transition-state theory on HSE06-D3(BJ)//r2SCAN+rVV10 with a ωB97M-V cluster correction run on α-quartz SiO2(0001) with 9.7 geminal silanols per nm², reaction O-H* + WF6 → O-WF5* + HF (first ligand exchange), 1.44 nm² cell (remark: r2SCAN+rVV10 missed its lab check on barriers; a lower path may exist) finished: log10 of the rate constant of crossing the barrier in s⁻¹ (from the adsorbed state, 300 °C) = 3.7, log10 of the rate constant of crossing the barrier in s⁻¹ (from the adsorbed state, 400 °C) = 4.7
transition-state theory on r2SCAN+rVV10 run on otherwise uncovered germanium (001) surface with 2×1 periodicity, reaction CH2CH(CH3)2* → H* + CH2C(CH3)2(g) (β-hydride elimination; the group's β H atom goes to a surface Ge atom that is two bonds from its site) at the two atoms of one dimer (Ge-CH2CH(CH3)2 and Ge-H), surface cell area 2.56 nm² (remark: not checked against measurements; the products lie above the transition state) finished: log10 of the rate constant of crossing the barrier in s⁻¹ (300 °C) = 2.3, log10 of the rate constant of crossing the barrier in s⁻¹ (400 °C) = 3.9, log10 of the rate constant of crossing the barrier in s⁻¹ (500 °C) = 5.2